DFT results

[EAM (force field)] TaW3Ag (Cm): GH = 96.68 GPa, Young's modulus (Voigt–Reuss–Hill average) = 253.7 GPa, νH = 0.312, polycrystalline longitudinal sound velocity = 4.634 km/s, polycrystalline transverse sound velocity = 2.423 km/s, Debye temperature from elastic constants = 314.2 K
[GGA-PBEsol] spinel Ge3N4: lattice parameter a = 8.231 angstrom; vs measured: a = 8.213 Å (γ, spinel)
[GGA-PBEsol] Al4AsSb3 (P-43m): ΔEf = -0.17 eV per atom
[GGA-PBEsol] TaS2, Fe substituting for Ta in a sheet, 1 in 12 (remark: doubtful): work function = 5.27 eV
[r2SCAN+rVV10] Sb2Se2Te (R-3m), sheet, N = 3 layers: theoretical minimum direct energy gap = 0.481 eV
[HSE06@PBE] Hg4SnGeSe8 (C2), neutral Ge-on-Se antisite (site 1 of 4), 28-atom cell (remark: doubtful: the step to a band edge, which was taken from another method's bands, may not hold here): theoretical width of the largest electronic gap close to EF = 0.824 eV, theoretical energy of the lowest unoccupied state relative to the highest occupied state = 0.824 eV
[GGA-PBE] In2Ga2AsP3 (R3m), Vac_As×, 32-atom supercell: mean outward NN displacement Δr around the defect = -0.198 angstrom, largest atomic shift in the host crystal = 0.357 angstrom
[HSE] alpha-quartz GeO2 (P3221), (0001) surface, 5.8 Å film: ionization potential (IP) = 9.37 eV
[HSEsol] GaAlAsSb (P3m1), (11-20) surface, 6.3 Å film: theoretical energy band gap = 1.00 eV
[r²SCAN] MoN (P63/mmc), neutral N vacancy, 32-atom cell, Mo-rich: formation energy E_f = 0.57 eV
[PET-OMat-S (machine-learned potential)] HgZnS2 (P3m1): bulk modulus B0 = 58 GPa
[r²SCAN] GdYGe2 (Amm2): volume = 23.1 Å³/atom
[PW91] double perovskite Ba2CaMoO6(110) surface, slab thickness = 11.8 Å: electron affinity = 2.67 eV
[HSE] ZnTlGaO4 (R3m), Au_Zn, 1/4 substitution (remark: doubtful: the moment doesn't fit the electron count, so bands are partly filled on this k-mesh): theoretical width of the largest electronic gap close to EF = 0.242 eV, theoretical energy of the lowest unoccupied state relative to the highest occupied state = 0.000 eV, net spin magnetic moment per cell = 0.748 Bohr magnetons, largest atomic spin magnetic moment = 0.398 Bohr magnetons
[GGA-PBE] Ga6PAs5(010) surface (Cm), slab thickness = 12.1 Å: ionization potential (IP) = 4.94 eV
[PET-OMAD-S (machine-learned potential)] TaWCN (Pmm2), N_C×, supercell size: 32 atoms, reference: pure elements: formation energy E_f = -0.90 eV